Computed values

Calculations on a (010)-oriented surface of CsCuUSe3 in Cmcm, orthorhombic (top layer Cs, then 2 Se, from the bulk band edges) with r2SCAN+rVV10 yield an ionisation energy of 2.41 eV.
Calculations on In on As's site in InAsS3 in Cmc21 with r2SCAN+rVV10 with HSE06 band edges (remark: further charges may be stable; Its formation energy is below zero at every Fermi level, so either the crystal takes up this defect in bulk, or a competing phase that would limit it isn't listed) yield a (0/2-) CTL above the VBM of 1.06 eV and a (0/2-) CTL below the CBM of 0.43 eV.
Calculations on Ge_As in BeAs2 in C2/c, monoclinic (frac. coords [0.24, 0.31, 0.25], Wyckoff symbol 8f) with r2SCAN with HSE06 band edges yield a (0/-) CTL above the VBM of 0.03 eV and a (0/-) CTL below the CBM of 0.98 eV.
Calculations on K on Na's site in KNaTe in Pnma (in the growth that favours it most) with r2SCAN+rVV10 with HSE06 band edges yield an energy of defect formation with the Fermi level at the gap centre of 0.23 eV.
With r2SCAN, we obtain for a (100)-oriented surface of YNi4In in F-43m, cubic (top layer a half-occupied layer of Y, then 2 Ni) a specific surface energy of 1.73 J m-2.
With HSE06, we obtain for a (011)-oriented surface of C5H10N7NaO2 in P-1, triclinic (top layer H (out of NaC3H2N), then H (out of CH2), H (out of HN), CO (out of CNO), N, H, N (out of CNO), N (out of HN), CH (out of CH2), NaC3HN (out of NaC3H2N) and HN, from the bulk band edges) an E_vac − E_CBM of 1.27 eV.
Calculations on the (100) surface of Sc2Mo3O12 in Pbcn (ending in O over O and MoO) with r2SCAN yield an energy of occupied surface states above the valence band maximum of 0.28 eV and a mean tensile surface stress (τ11 + τ22)/2 of 0.6 N/m.
With r2SCAN+rVV10 with HSE06 band edges, we obtain for a vanadium substitutional on cadmium in HgCdSeS in R3m, rhombohedral (remark: further charges may be stable) a number of unpaired electrons in the +1 charge state of 2.
With r2SCAN, we obtain for a (110)-oriented surface of SrMgF4 in Cmc2_1, orthorhombic (top layer F, then Sr, from the bulk band edges) an ionisation energy of 7.86 eV.
Calculations on V_Sb in Mg2GaSbN4 in Pmn2_1, orthorhombic with r2SCAN with HSE06 band edges yield an emission bandwidth at room temperature for electron capture by a center of charge +3 of 0.47 eV.
With r2SCAN, we obtain for a (100)-oriented surface of Al8Si in I4/mmm, tetragonal (top layer a half-occupied layer of Al2Si, then 3 Al) a mean tensile surface stress (τ11 + τ22)/2 of 0.8 N/m.
Calculations on Li_Zn in ZnBeSi2N4 in I-4, tetragonal with HSE06 (remark: further charges may be stable) yield a (0/-) CTL above the VBM of 0.77 eV and a (0/-) CTL below the CBM of 4.02 eV.
Calculations on a (100)-oriented surface of Ta2P in Pnnm, orthorhombic (top layer P, then Ta) with r2SCAN yield a perpendicular relaxation of the outermost phosphorus atoms away from the slab's central plane of -0.03 Å.
Calculations on Cl/O site exchange in YbOCl in R-3m, rhombohedral (charge: 0) with r2SCAN+rVV10 yield an antisite pair formation energy (nearby sites) of 3.30 eV.
With r2SCAN, we obtain for the (110) surface of CuMn2O4 in I41/amd (ending in 2 O over 2 Mn) a work function Φ of 4.93 eV.
Calculations on the (010) surface of CaNiSi2 in Cmcm (ending in Ca over Si) with r2SCAN yield a work function Φ of 1.98 eV.